First-principles data

crystal & system & method & remark & energy change on moving the solute from a substitutional site in bulk Mo to the segregation site [eV] \\
\hline
Ru segregated at the Σ9 (114)[1$\bar{1}$0] symmetric tilt grain boundary in bcc Mo & substituting on the most open Mo site, one solute atom per 0.84 nm² & DFT (r2SCAN) & this method missed its lab check & -0.30 \\
indium at the coincidence-lattice interface between the (001) faces of Mo and TiN & substituting on the most compressed Mo site, one solute atom per 0.79 nm², matched at 8:9 surface cells, rotated by 45°, TiN strained by -0.7% and -0.7% & DFT (r2SCAN) & not checked against measurements; an idealized interface, with no sites tried inside the TiN & 0.16 \\